{"formula": "hafnium zirconium oxide (HfZrO4)", "sg": "P2_1", "case": "temperature: 300", "xc": "DFT (r2SCAN)", "maximum directional lattice thermal conductivity at 300 K from the Boltzmann transport equation with r2SCAN [W/(m·K)]": 9.85, "isotopically pure average lattice thermal conductivity at 300 K (r2SCAN, BTE) [W/(m·K)]": 8.64, "four-phonon scattering fraction for heat-carrying modes at 300 K from the Boltzmann transport equation with r2SCAN [%]": 2.6, "phonon mean-free-path at a normalised accumulated thermal conductivity of 0.5 at 300 K (Peierls–Boltzmann equation, r²SCAN) [nm]": 46.3, "a-axis lattice thermal conductivity at 300 K (r2SCAN, phonon BTE) [W/(m·K)]": 8.06, "κph(300 K) parallel to b from the Peierls–Boltzmann equation at the r²SCAN level [W/(m·K)]": 9.85}
{"formula": "Pt2GeP2S", "sg": "Pc", "case": "(010) surface", "xc": "DFT (r2SCAN)", "γ_surf [J m⁻²]": 1.16}